DFT results

AgBSe2 (C2/c) | GGA-PBEsol | lowest optical phonon frequency at Γ (imaginary shown as negative): -25.74 1/cm
Ru2NiAl (P4/mmm) | r²SCAN | compression modulus: 248 GPa
Ca2LaPt2PdGa3 (Amm2), under an applied pressure of 3 GPa | GGA-PBEsol | atomic volume: 19.3 Å^3/atom
LaP (Pm-3m) | GGA-PBEsol | electronic DOS in a window of about ±0.2 eV centered on the Fermi energy: 0.455 states/eV per atom
ScGa3N2As2 (Cm), under an applied pressure of 3 GPa | PET-MAD-S 1.6 (machine-learned potential) | atomic volume: 16.6 Å^3/atom
BaTiRuO6 (P-31m), at 4.5 GPa | OFR2 | electronic DOS in a window of about ±0.4 eV centered on the Fermi energy: 0.720 states/eV per atom
CoPt2Cu3 (Pmmm) | PBEsol+DMFT | largest screened d-shell local moment in the paramagnetic phase: 1.380 μB | largest equal-time local magnetic moment of any d shell: 1.808 μB | mass enhancement factor: 2.457
TiSnPtS6 (P3m1), biaxially strained by -1.6% in the (0001) plane | r²SCAN+rVV10 | calculated Eg (direct): 0.791 eV
Li2MgSiS4 (I-4) | RPA@r²SCAN | ΔEf: -1.45 eV/atom
HfZrWSe6 (P312) | r²SCAN | electronic DOS in a window of about ±0.2 eV centered on the Fermi energy: 0.603 states/eV per atom
Cs2HI (P4/mbm), +1% equibiaxial strain in (001), other strain components zero | r²SCAN | average nearest-neighbor distance: 3.322 Å | shortest H nearest-neighbour distance: 3.106 Å | first-shell H bond distance (max.): 3.106 Å
NaFeO3 (R-3) | r²SCAN | ΔEf: -1.50 eV/atom
YAuSnS3 (Cmcm), +1.5% equibiaxial strain in (001), other strain components zero | GGA-PBEsol (remark: doubtful) | me*: 0.41 mₑ
C3H3BrN2O3 (P21/m) | HSE06+D3 | shortest N nearest-neighbour distance: 1.221 Å | first-shell N bond distance (max.): 1.378 Å
TiZrO4 (C2/m), +3% uniaxial strain along [001], other dimensions held | r²SCAN | onset of the high-absorption region (α ≥ 10/μm): 3.804 eV | optical reflectivity at a wavelength of 589 nm: 15.43 % | real refractive index (589 nm): 2.294 | extinction coefficient k at 589 nm: 0.000 | real refractive index (193 nm): 2.182 | extinction coefficient k at 193 nm: 1.201; vs experiment: TiZrO4 (Pbcn): refractive index 2.2 (film, at 500 nm)
NdNi4Cu (Cmmm), biaxially strained by +0.75% in the (001) plane | GGA-PBEsol | a-axis length: 4.862 Å | b lattice parameter: 8.533 Å | cell length c: 3.927 Å | density ρ: 9.021 g/cc | average nearest-neighbor distance: 2.474 Å | first-shell Nd bond distance (max.): 3.144 Å